Calculated properties

gas-phase ion-pair formation e⁻ + Te(NMe2)(OH) → Te(OH)⁻ + NMe2⁺ (rearranged) + e⁻
functional: ωB97M-V//ωB97X-D3(BJ)
remark: not checked against measurements
thermochemical threshold energy at 0 K: 5.92 eV

gas-phase dissociative ionization e⁻ + YCl2(NEt2) → YCl(NEt2) + Cl⁺ + 2 e⁻
functional: CCSD(T)//ωB97X-D3(BJ)
remark: not checked against measurements
thermochemical threshold energy at 0 K: 18.28 eV

gas-phase dissociative electron attachment e⁻ + WCp(CO) → WCp⁻ + CO
functional: CCSD(T)//ωB97X-D3(BJ)
remark: not checked against measurements; a ground state's spin is unsure
thermochemical threshold energy at 0 K: 1.17 eV

the gas-phase dissociative electron attachment e⁻ + TeCl(NHtBu) → TeCl + NHtBu⁻
functional: ωB97M-V//ωB97X-D3(BJ)
remark: not checked against measurements
thermochemical threshold energy at 0 K: 1.48 eV